Task: estimate the PET-OMat-S (machine-learned potential) result for the point defect Cu_Hf^0 in HfCu2SSe2 (P-1) (24 atoms per supercell, pure elements as reference).
Answer: formation energy 4.34 eV

Q: What does DFT-r2SCAN give for the point defect Li_Ag in W-Pt-Ag compound WPt6Ag (P4/mmm) (site fraction 1/4)?
A: The substitution energy is -1.52 eV.

Task: estimate the DFT-HSE06 result for a (1 0 0) slab of calcium magnesium germanide CaMgGe (Pnma) (thickness t = 7.4 Å).
Answer: computed band gap 0.23 eV

Task: estimate the DFT-r2SCAN result for a (10-11) slab of Ta-Nb-Co compound TaNb6Co6 (R-3m) (thickness t = 12.6 Å).
Answer: work function 4.13 eV